Computed values

Q: What does r2SCANh give for As15 N1 P16 Si16 Zn16 (space group #5) (NM calculation)?
A: The computed bandgap is 1.87 eV.

Task: estimate the r²SCAN result for C1 Cl1 La1 (space group #12).
Answer: average volume per atom 24.1 Å3/atom

Q: What does r²SCAN give for the (10-1) surface of Ca2Cd2P3 (space group C2/m)?
A: The ionization energy is 3.97 eV.

Task: estimate the r²SCAN result for Co7Ga3 (space group C2/m).
Answer: ΔEf -0.11 eV atom⁻¹

Q: What does r²SCAN give for a (112)-oriented surface of O12 Sc4 Ti3 (space group #2)?
A: The surface formation energy is 0.91 J m-2.

Q: What does HSE give for Al5 As3 S3 (space group #25)?
A: The computed direct band gap is 2.31 eV, the computed band gap including spin-orbit coupling is 2.30 eV, the ρ is 2.99 g/cm³ and the signed distance to the hull of all other phases (positive above) is 29 meV/atom.

Q: What does r²SCAN give for Al1 Ru1 Sc1 (space group #129)?
A: The ρ is 5.71 g/cm³, the signed distance to the hull of all other phases (positive above) is 60 meV/atom and the E_coh per atom is 5.27 eV atom⁻¹.

Task: estimate the r²SCAN result for a (101̄)-oriented surface of Ba1 S1 Se2 (space group #4).
Answer: surface formation energy 0.35 J m-2

Q: What does r²SCAN give for Hf1 P1 Zr1 (space group #62)?
A: The ρ is 9.03 g/cm³, the signed distance to the hull of all other phases (positive above) is 12 meV/atom, the E_coh per atom is 6.29 eV atom⁻¹ and the D(EF) is 0.59 per eV per atom.

Q: What does HSE give for Ag2 Mg1 S4 Si1 (space group #7)?
A: The computed bandgap is 3.17 eV.

Q: What does r²SCAN give for Ni1 Sr1 Zn1 (space group #62)?
A: The surface area fraction of the dominant form on the equilibrium crystal shape is 51 % and the flatness of the Wulff polyhedron is 1.02.

Task: estimate the HSE result for As1 Se2 (space group #5).
Answer: computed direct band gap 2.05 eV and computed band gap including spin-orbit coupling 1.60 eV

Q: What does HSE give for O13 P4 Y2 (space group #15)?
A: The computed bandgap is 7.49 eV.

Task: estimate the HSE result for Er1 O4 Pa1 (space group #123).
Answer: B (HSE06) 222 GPa, shear modulus (HSE06) 97 GPa and E (HSE06) 255 GPa

Q: What does HSE give for Cl6 Pb4 S1 (space group #8)?
A: The computed bandgap is 3.10 eV.
In experiments on Cl6 Pb4 S1 (Pb4SeBr6 type, Imm2), the optical gap is 2.5 eV (reflection spectra).

Task: estimate the r²SCAN result for Ca1 Ga1 Ge1 H1 (space group #156).
Answer: shear modulus G 44 GPa and Young modulus 106 GPa

Q: What does r2SCAN+rVV10 give for Bi7 Ru1 S48 Sb24 (space group #8)?
A: The bulk modulus is 32 GPa.

Task: estimate the r²SCAN result for Bi1 Co2 O6 (space group #162).
Answer: ρ 7.43 g/cm³, signed distance to the hull of all other phases (positive above) 15 meV/atom, E_coh per atom 4.30 eV atom⁻¹ and D(EF) 0.56 per eV per atom

Task: estimate the r2SCAN+rVV10 result for Ac6 Ir1 O12 (space group #148) (remark: the magnetic order is undecided).
Answer: maximum atomic magnetic moment μ_max 1.23 μ_B and net magnetization 0.11 T

Q: What does r²SCAN give for a (102)-oriented surface of Al1 Co2 (space group #123)?
A: The work function φ is 4.51 eV.

Q: What does an optimally tuned hybrid (PBE-based) give for SrBi2O6 (space group P-31m)?
A: The tuned SR EXX fraction is 20.4 % and the Wannier spread Ω of the orbital used for tuning is 0.95 Å².

Task: estimate the r²SCAN result for Ba8Sr8Ca8Mo8O47S (space group Imm2).
Answer: net spin moment 0.00 Bohr magnetons per atom

Task: estimate the the study of doping limits (r2SCAN, against HSE06's band edges) result for Ag1 In2 Na1 Se4 (space group #82).
Answer: n-type doping limit below the conduction band minimum -0.05 eV and p-type doping limit relative to the valence band maximum 0.32 eV

Q: What does r²SCAN give for Cd1 Cu2 O4 (space group #88)?
A: The computed bandgap is 0.56 eV.

Q: What does r2SCAN+rVV10 give for LiCe3S6 (space group Cmc21) (remark: the magnetic order is undecided)?
A: The maximum atomic magnetic moment μ_max is 0.56 μ_B, the net magnetization is 0.00 T and the E(lowest non-FM order) − E(FM) is -1 meV per magnetic atom.

Task: estimate the GGA-PBEsol result for C4 Ta3 Ti1 (space group #221).
Answer: bulk modulus 328 GPa

Q: What does GGA-PBEsol give for Ba2Sr6Ni (space group Fm-3m)?
A: The computed bandgap is 0.00 eV.

Task: estimate the DD-r2SCANH with spin-orbit coupling result for La3AlSe6 (space group Cmc21).
Answer: computed bandgap 3.04 eV

Q: What does r2SCAN+rVV10 give for Ag1 Hg2 (space group #139)?
A: The ρ is 13.61 g/cm³, the E_coh per atom is 1.50 eV atom⁻¹ and the D(EF) is 0.28 per eV per atom.

Task: estimate the r2SCAN+rVV10 result for Al3 Ge3 La1 (space group #148).
Answer: ΔEf -0.37 eV atom⁻¹

Task: estimate the r²SCAN result for the (110) surface of Na2Se2O7 (space group P-1).
Answer: surface formation energy 0.23 J m-2

Task: estimate the DD-r2SCANH with spin-orbit coupling result for Ga2 Se4 Sr1 (space group #66).
Answer: smallest vertical gap relative to the band gap Eg, both from DD-r2SCANH 0.13 eV